DFT results

We ran r2SCAN ΔSCF on a Ga atom (neighbours O at 1.84, 1.87 and 1.92 Å; H at 1.60 Å; nearest metal Ga at 3.07 Å; 1.6 Å from the defect) at interstitial H (charge -1; as H on metal; nearest metals Ga at 1.6 Å, Zn at 2.1 Å, Ga at 3.2 Å, Zn at 3.4 Å and In at 3.7 Å) in amorphous InGaZnO4 of low density (4.75 g/cm³) (remark: not checked against measurements; a learned potential made the glass; usually not the lowest form at this charge; without the cell's charged background, about 0.2 eV higher per unit of positive charge) and found that its XPS chemical shift ΔEb of the Ga 2p level relative to its mean in the defect-free film is -0.25 eV.